Simulation summary

Compound & System & Method & Remark & Result \\
\hline
aqueous cleavage of the Sn-O bond of Sn(OH)3-OGa(OH)2(H2O) (a cluster model of an oxide of In, Ga, Zn or Sn, such as IGZO or ITO) by H2O2 (keeping its O-O bond) & 3 extra explicit H2O, [etchant] = 1 M, incoming ligand coordinates to the metal first & r2SCAN-D4/SMD//B3LYP-D4 & this method missed its lab check; the metal has fewer neighbors than in many solids, so may react far more easily than its film; the metal may hold too few waters; ωB97M-V's barriers on metals are below measured ones; forms with a further bridge, which can be much lower, were left out & Δ‡G at 25 °C (greatest increase from the reactants or any preceding local minimum) 49.3 kJ mol⁻¹; log10(k$_{Eyring}$/s⁻¹) per bond at 25 °C with 1 mol/L etchant 4.2 \\
reaction of the HF$_2$⁻ anion with GeH(OH)$_2$–SiH$_3$ (model compound for SiGe) that cleaves the Ge–Si linkage in water & microsolvated by 3 extra waters, 1 mol/L etchant, associative route, not the most favorable path found & LC-ωPBE-D3(BJ)/SMD//B3LYP-D4 & this method missed its lab check; ωB97M-V's barriers for Ge and SiGe are far above those from measured etch rates & Δ‡G at 25 °C (greatest increase from the reactants or any preceding local minimum) 161.0 kJ mol⁻¹ \\
Si–O scission (cluster: Si(CH$_3$)(OH)$_2$-OSi(OH)$_3$, model for: low-k OSG, etchant: aq. HF$_2$⁻) & microsolvated by 3 extra waters, 1 mol/L etchant, associative route, not the most favorable path found & PBE0-D3(BJ)/SMD//B3LYP-D4 & this method missed its lab check & Δ‡G at 25 °C (greatest increase from the reactants or any preceding local minimum) 66.4 kJ mol⁻¹ \\
HF attack on a GeH$_2$(OH)-TeGeH$_3$ cluster representing GeTe with Ge–Te bond rupture in aqueous medium & microsolvated by 3 extra waters, 1 mol/L etchant, associative route, not the most favorable path found & ωB97M-V/C-PCM//B3LYP-D4 & this method missed its lab check & Δ‡G at 25 °C (greatest increase from the reactants or any preceding local minimum) 75.6 kJ mol⁻¹ \\
HF attack on a GeH$_3$-SnH$_3$ cluster representing GeSn with Ge–Sn bond rupture in aqueous medium & microsolvated by 3 additional H2O, c(etchant) = 1 mol/L, direct path without an adduct & ωB97M-V/C-PCM//B3LYP-D4 & this method missed its lab check & Δ‡G at 25 °C (greatest increase from the reactants or any preceding local minimum) 154.3 kJ mol⁻¹; log10(k$_{Eyring}$/s⁻¹) per bond at 25 °C with 1 mol/L etchant -14.2 \\
aqueous-phase scission of the germanium–oxygen bond in Ge(OH)F$_2$-OGe(OH)$_3$ (a molecular model for GeO$_2$) by the F⁻ ion & 3 added explicit waters, c(etchant) = 1 mol/L, along the associative path & LC-ωPBE-D3(BJ)/SMD//B3LYP-D4 & this method missed its lab check & Δ‡G at 25 °C (greatest increase from the reactants or any preceding local minimum) 22.8 kJ mol⁻¹; log10(k$_{Eyring}$/s⁻¹) per bond at 25 °C with 1 mol/L etchant 8.8 \\
reaction of the H$_2$F$_3$⁻ anion with SiF$_3$–OSi(OH)$_3$ (model compound for SiO$_2$) that cleaves the Si–O linkage in water & 3 added explicit waters, c(etchant) = 1 mol/L, along the associative path & ωB97M-V/C-PCM//B3LYP-D4 & this method missed its lab check & Δ‡G at 25 °C (greatest increase from the reactants or any preceding local minimum) 23.4 kJ mol⁻¹; log10(k$_{Eyring}$/s⁻¹) per bond at 25 °C with 1 mol/L etchant 8.7 \\
the aqueous cleavage of the Si-N bond of Si(NH2)(OH)2-NH2 (a cluster model of silicon nitride) by HF with H3O⁺ & 3 further explicit waters, etchant at 1 mol/L, its parts already together, an alternative to the lowest path found, associative path & r2SCAN-D4/SMD//B3LYP-D4 & this method missed its lab check; ωB97M-V's Si-N barriers are far below those from measured etch rates & Δ‡G at 25 °C (greatest increase from the reactants or any preceding local minimum) 50.5 kJ mol⁻¹ \\
the aqueous cleavage of the Si-Si bond of Si(SiH3)F2-SiH3 (a cluster model of silicon) by HF2⁻ with NH4⁺ & 3 further explicit waters, etchant at 1 mol/L, its parts already together, an alternative to the lowest path found, associative path & PBE0-D3(BJ)/SMD//B3LYP-D4 & this method missed its lab check; rough, as a constrained structure stands in for a saddle & Δ‡G at 25 °C (greatest increase from the reactants or any preceding local minimum) 78.5 kJ mol⁻¹ \\
Si–O scission (cluster: Si(CH$_3$)$_2$F-OSiH$_3$, model for: low-k OSG, etchant: aq. OH⁻) & 3 added explicit waters, c(etchant) = 1 mol/L, along the associative path & PBE0-D3(BJ)/SMD//B3LYP-D4 & this method missed its lab check & Δ‡G at 25 °C (greatest increase from the reactants or any preceding local minimum) 54.2 kJ mol⁻¹; log10(k$_{Eyring}$/s⁻¹) per bond at 25 °C with 1 mol/L etchant 3.3 \\
Si-Sn bond-breaking step in wet etching of SiGeSn (modeled by the Si(OH)$_3$-SnH$_3$ cluster) by liquid water & 3 additional explicit water molecules, pure water, associative mechanism & ωB97M-V/C-PCM//B3LYP-D4 & this method missed its lab check & Δ‡G at 25 °C (greatest increase from the reactants or any preceding local minimum) 61.3 kJ mol⁻¹; log10 k (Eyring, per bond, k in s⁻¹, 25 °C, pure water) 2.1 \\
SiF$_3$-OB(OH)$_2$ + OH⁻ reaction in water (Si–O cleavage, borosilicate glass cluster model) & microsolvated by 3 extra waters, 1 mol/L etchant, associative route, not the most favorable path found & ωB97M-V/C-PCM//B3LYP-D4 & this method missed its lab check & Δ‡G at 25 °C (greatest increase from the reactants or any preceding local minimum) 67.2 kJ mol⁻¹ \\
aqueous cleavage of the Si-O bond of Si(CH2Cl)(OH)2-OSiH3 (a cluster model of a low-k film or a silane's monolayer) by HF with H3O⁺ & 3 extra explicit H2O, [preassociated etchant] = 1 M, associative alternative to the lowest-energy path found & PBE0-D3(BJ)/SMD//B3LYP-D4 & this method missed its lab check; the vibrations don't confirm a saddle & Δ‡G at 25 °C (greatest increase from the reactants or any preceding local minimum) 73.4 kJ mol⁻¹ \\
aqueous cleavage of the Si-O bond of Si(OH)2-O in the ring Si(OH)2O(Si(OH)2O)2 (a cluster model of strained SiO2) by water & 3 additional explicit water molecules, pure water, associative mechanism & LC-ωPBE-D3(BJ)/SMD//B3LYP-D4 & this method missed its lab check & Δ‡G at 25 °C (greatest increase from the reactants or any preceding local minimum) 82.7 kJ mol⁻¹; log10 k (Eyring, per bond, k in s⁻¹, 25 °C, pure water) -1.7 \\
aqueous reaction Si(NH$_2$)$_2$F-NH$_2$ + HF + H$_3$O⁺ (Si–N cleavage, silicon nitride cluster model) & 3 extra explicit H2O, [preassociated etchant] = 1 M, associative alternative to the lowest-energy path found & ωB97M-V/C-PCM//B3LYP-D4 & this method missed its lab check; ωB97M-V's Si-N barriers are far below those from measured etch rates & Δ‡G at 25 °C (greatest increase from the reactants or any preceding local minimum) 53.1 kJ mol⁻¹ \\
the aqueous cleavage of the As-O bond of As(OH)2-OAs(OH)2 (a cluster model of the native oxide of a III-V compound of As) by water & 3 further explicit waters, in pure water, associative path & ωB97M-V/SMD//B3LYP-D4 & this method missed its lab check & Δ‡G at 25 °C (greatest increase from the reactants or any preceding local minimum) 83.0 kJ mol⁻¹; log10 k (Eyring, per bond, k in s⁻¹, 25 °C, pure water) -1.7 \\
aqueous cleavage of the Ti-N bond of Ti(NH2)3-NHTi(NH2)3 (a cluster model of a nitrogen-rich nitride of Ti) by acid hydrolysis with H3O⁺ & 3 additional explicit water molecules, 1 M etchant, hydrolysis & r2SCAN-D4/SMD//B3LYP-D4 & this method missed its lab check; the metal has fewer neighbors than in many solids, so may react far more easily than its film; the metal may hold too few waters; ωB97M-V's barriers on metals are below measured ones; forms with a further bridge, which can be much lower, were left out & Δ‡G at 25 °C (greatest increase from the reactants or any preceding local minimum) 47.1 kJ mol⁻¹; log10(k$_{Eyring}$/s⁻¹) per bond at 25 °C with 1 mol/L etchant 4.5 \\
aqueous Si–N bond cleavage in Si(NHSiH$_3$)$_2$(OH)-NHSiH$_3$ (Si3N4 cluster model) by H2O with the assistance of H$_3$PO$_4$ & 3 added explicit waters, c(etchant) = 1 mol/L, along the associative path & r2SCAN-D4/SMD//B3LYP-D4 & this method missed its lab check; ωB97M-V's Si-N barriers are far below those from measured etch rates & Δ‡G at 25 °C (greatest increase from the reactants or any preceding local minimum) 54.8 kJ mol⁻¹; log10(k$_{Eyring}$/s⁻¹) per bond at 25 °C with 1 mol/L etchant 3.2 \\
aqueous cleavage of the Si-N bond of Si(OSi(OH)3)(OH)2-NHSiH3 (a cluster model of nitride with silica on it) by HF2⁻ & 3 added explicit waters, c(etchant) = 1 mol/L, along the associative path & PBE0-D3(BJ)/SMD//B3LYP-D4 & this method missed its lab check; ωB97M-V's Si-N barriers are far below those from measured etch rates & Δ‡G at 25 °C (greatest increase from the reactants or any preceding local minimum) 41.4 kJ mol⁻¹; log10(k$_{Eyring}$/s⁻¹) per bond at 25 °C with 1 mol/L etchant 5.5 \\
the aqueous cleavage of the Si-C bond of Si(CH2SiH3)F2-CH2SiH3 (a cluster model of SiC or SiCO) by water & 3 further explicit waters, in pure water, direct path with no adduct & r2SCAN-D4/SMD//B3LYP-D4 & this method missed its lab check & Δ‡G at 25 °C (greatest increase from the reactants or any preceding local minimum) 152.3 kJ mol⁻¹; log10 k (Eyring, per bond, k in s⁻¹, 25 °C, pure water) -13.9 \\
Si-O bond-breaking step in the wet etch of Si(CH$_3$)$_3$-OSiH$_3$ (cluster model of an organosilicate low-k dielectric) by aqueous OH⁻ with N(CH$_3$)$_4$⁺ & extra explicit H2O: 3, etchant: 1 mol/L, preassociated, mechanism: associative & ωB97M-V/SMD//B3LYP-D4 & this method missed its lab check & Δ‡G at 25 °C (greatest increase from the reactants or any preceding local minimum) 68.4 kJ mol⁻¹; decadic logarithm of the Eyring–Polanyi rate per bond in s⁻¹ at 25 °C with the pre-formed etchant complex at 1 mol dm⁻³ 0.8 \\
aqueous cleavage of the Si-N bond of Si(NHSiH3)2(OH)-NHSiH3 (a cluster model of silicon nitride) by NH2OH (by its O) & microsolvated by 3 extra waters, 1 mol/L etchant, associative route, not the most favorable path found & LC-ωPBE-D3(BJ)/SMD//B3LYP-D4 & this method missed its lab check; ωB97M-V's Si-N barriers are far below those from measured etch rates & Δ‡G at 25 °C (greatest increase from the reactants or any preceding local minimum) 63.8 kJ mol⁻¹ \\
wet-etch step in which aqueous F⁻ breaks the Si-Br bond of SiH$_2$(SiH$_3$)-Br (a model cluster for silicon previously etched with a halogen) & 3 added explicit waters, c(etchant) = 1 mol/L, along the associative path & ωB97M-V/SMD//B3LYP-D4 & this method missed its lab check; rough, as its top isn't a saddle & Δ‡G at 25 °C (greatest increase from the reactants or any preceding local minimum) 30.7 kJ mol⁻¹; log10(k$_{Eyring}$/s⁻¹) per bond at 25 °C with 1 mol/L etchant 7.4; log_10 of the per-bond second-order Eyring rate constant (M⁻¹ s⁻¹) at 25 °C in the dilute limit 7.4 \\
the aqueous cleavage of the Si-H bond of Si(SiH3)3-H (a cluster model of silicon) by OH⁻ & 3 further explicit waters, etchant at 1 mol/L, associative path & r2SCAN-D4/SMD//B3LYP-D4 & this method missed its lab check & Δ‡G at 25 °C (greatest increase from the reactants or any preceding local minimum) 64.7 kJ mol⁻¹; log10(k$_{Eyring}$/s⁻¹) per bond at 25 °C with 1 mol/L etchant 1.5 \\